Crystal & Case & Functional & Remark & Result \\
\hline
SiF₃N(CH₃)₂* → SiF₂N(CH₃)₂* + F* on the Si-terminated tetragonal WSi₂(112) surface & - & harmonic transition-state theory on r2SCAN+rVV10//rev-vdW-DF2 & the same calculation in rev-vdW-DF2 missed its lab check on barriers; the saddle has no imaginary mode on a rigid slab & log10 of the reaction probability per collision from the gas (300 °C) -2.5 \\
reaction Ir(C2H4)2(acac)* → Ir(C2H4)(acac)* + C2H4* on Ir(211) precovered with 7.7 CO per nm² & 1.82 nm² cell, acac: acetylacetonate & harmonic transition-state theory on RPBE//rev-vdW-DF2 & DFT didn't follow the whole path; may be too fast, as any rise to the separated fragments isn't counted & log10 of the reaction probability per collision from the gas (300 °C, if the layer doesn't block it) -48.0 \\
surface reaction Si₃H₈(a) → SiH₃SiH₂(a) + SiH₃(a) on Si-terminated Mo₃Si(110) with F preadsorbed at 14.8 atoms nm⁻² & 1.35 nm² of surface per periodic cell & harmonic transition-state theory on r2SCAN+rVV10//rev-vdW-DF2 & the same calculation in rev-vdW-DF2 missed its lab check on clean surfaces' barriers; the layer has a lower arrangement that the search missed; the surface itself rearranges; counts from the reactant's rearranged layer; the top may be too high, as its layer is in a higher form than the reactant's; may include a further rebuilding of the surface; the barrier may be too low, as DFT didn't follow the whole path; an earlier saddle may be higher & log10 of the reaction probability per collision from the gas (300 °C, if the layer doesn't block it) -29.2 \\
cleavage of Al(CH₃)₂Cl* into Al(CH₃)₂* + Cl* on a RuAl(100) slab terminated by Al and pre-covered by 2.5 acac per nm² & 1.61 nm² cell, acac: acetylacetonate & harmonic transition-state theory on optB88-vdW//rev-vdW-DF2 & the same calculation in rev-vdW-DF2 missed its lab check on clean surfaces' barriers; the saddle has no imaginary mode on a rigid slab; any barrier to entering the layer is left out; may be too fast, as any rise to the separated fragments isn't counted & log10 of the reaction probability per collision from the gas (300 °C, if the layer doesn't block it) -0.2 \\
reaction Mo(CH2CHCH2)Cp(CO)2* → Mo(CH2CHCH2)Cp(CO)* + CO* on Mo(110) precovered with 9.1 NH per nm² & 1.75 nm² of surface per periodic cell & harmonic transition-state theory on RPBE//rev-vdW-DF2 & the layer has a lower arrangement that the search missed; may be too fast, as any rise to the separated fragments isn't counted & log10 of the reaction probability per collision from the gas (300 °C, if the layer doesn't block it) -20.6 \\
reaction Ni(CO)4* → Ni(CO)3* + CO* on Ni-terminated δ-Ni2Si(100) (axes b < a < c) precovered with 4.8 I per nm² & 1.05 nm² of surface per periodic cell & harmonic transition-state theory on optB88-vdW//rev-vdW-DF2 & the same calculation in rev-vdW-DF2 missed its lab check on clean surfaces' barriers; the saddle has no imaginary mode on a rigid slab; the layer rearranges into a higher form than its reference, and a lower one may exist; may be too fast, as any rise to the separated fragments isn't counted & log10 of the reaction probability per collision from the gas (300 °C, if the layer doesn't block it) 0.0 \\
the reaction HCHO* → HCO* + H* on Ru(0001) precovered with 2.9 PF3 per nm² & 1.02 nm² cell & harmonic transition-state theory on r2SCAN+rVV10//rev-vdW-DF2 & the same calculation in rev-vdW-DF2 missed its lab check on clean surfaces' barriers; any barrier to entering the layer is left out & log10 of the reaction probability per collision from the gas (300 °C, if the layer doesn't block it) 0.0 \\
reaction Rh(CH2CHCHCH2)(Cp)* → Rh(Cp)* + CH2CHCHCH2* on Rh(111) precovered with 1.9 (Cp) per nm² & 1.57 nm² of surface per periodic cell & harmonic transition-state theory on r2SCAN+rVV10//rev-vdW-DF2 & the same calculation in rev-vdW-DF2 missed its lab check on clean surfaces' barriers; the barrier may be too high, as the path starts above the reactants' lowest state; DFT didn't follow the whole path; the slab's lower magnetic state isn't used; may be too fast, as any rise to the separated fragments isn't counted & log10 of the reaction probability per collision from the gas (300 °C, if the layer doesn't block it) -0.1 \\
reaction Al(CH3CH(CH2)CH3)3* → Al(CH3CH(CH2)CH3)2* + CH3CH(CH2)CH3* on Al/Sc-terminated Al3Sc(111) precovered with 2.5 CH3CH(CH2)CH3 per nm² & 2.03 nm² of surface per periodic cell & harmonic transition-state theory on optB88-vdW//rev-vdW-DF2 & the same calculation in rev-vdW-DF2 missed its lab check on clean surfaces' barriers; any barrier to entering the layer is left out; may be too fast, as any rise to the separated fragments isn't counted & log10 of the reaction probability per collision from the gas (300 °C, if the layer doesn't block it) -0.1 \\
the reaction Co(iPr-dad)2* → Co(CH3CH(CH3)NCHCNCH(CH3)CH3)(iPr-dad)* + H* on Si-terminated CoSi2(111) precovered with 2.0 N(CH3)2 per nm² & 1.49 nm² cell, iPr-dad: 1,4-diisopropyl-1,4-diazabutadiene & harmonic transition-state theory on r2SCAN+rVV10//rev-vdW-DF2 & the same calculation in rev-vdW-DF2 missed its lab check on clean surfaces' barriers; the barrier may be too high, as the path starts above the reactants' lowest state; any barrier to entering the layer is left out; may be too fast, as any rise to the separated fragments isn't counted & log10 of the reaction probability per collision from the gas (300 °C, if the layer doesn't block it) -5.8 \\
reaction Co(iPr-dad)2* → Co(CH3CH(CH3)NCHCNCH(CH3)CH3)(iPr-dad)* + H* on Co/Si-terminated CoSi(100) precovered with 10.2 H per nm² & 1.56 nm² cell, iPr-dad: 1,4-diisopropyl-1,4-diazabutadiene & harmonic transition-state theory on rev-vdW-DF2 & this method missed its lab check on clean surfaces' barriers; any barrier to entering the layer is left out; may be too fast, as any rise to the separated fragments isn't counted & log10 of the reaction probability per collision from the gas (300 °C, if the layer doesn't block it) -9.2 \\
adsorbed AlI₃ → adsorbed AlI₂ + adsorbed I on Al/Ni-terminated NiAl(110) bearing 2.4 acac ligands per nm² & 1.64 nm² cell, acac: acetylacetonate & harmonic transition-state theory on optB88-vdW//rev-vdW-DF2 & the same calculation in rev-vdW-DF2 missed its lab check on clean surfaces' barriers; the saddle has no imaginary mode on a rigid slab; DFT didn't follow the whole path; may be too fast, as any rise to the separated fragments isn't counted & log10 of the reaction probability per collision from the gas (300 °C, if the layer doesn't block it) 0.0 \\
the reaction Si3H8* → SiH3SiHSiH3* + H* on Si-terminated NbSi2(10-12) precovered with 7.8 CH3O per nm² & 1.53 nm² cell & harmonic transition-state theory on r2SCAN+rVV10//rev-vdW-DF2 & the same calculation in rev-vdW-DF2 missed its lab check on clean surfaces' barriers; the surface itself rearranges; the barrier may be too low, as DFT didn't follow the whole path & log10 of the reaction probability per collision from the gas (300 °C, if the layer doesn't block it) -19.4 \\
Co(CO)₃(NO)_ads → Co(CO)₃_ads + NO_ads on the Al/Co-terminated (110) face of CoAl (areal density of preadsorbed Co = 17.6 nm⁻²) & 0.91 nm² of surface per periodic cell & harmonic transition-state theory on optB88-vdW//rev-vdW-DF2 & the same calculation in rev-vdW-DF2 missed its lab check on clean surfaces' barriers; no saddle was found on the path; may be too fast, as any rise to the separated fragments isn't counted & log10 of the reaction probability per collision from the gas (300 °C) 0.0 \\